Computed values

With HSE, we obtain for the point defect Si_Al in AlGaNiRu (Pmmm) (1 of 8 replaced) a substitution energy of 0.75 eV.

With SevenNet-0 (machine-learned potential), we obtain for the point defect Al_Ga in Ga2S2Se (I4_1md) (1 of 12 replaced) a substitution energy of -0.88 eV.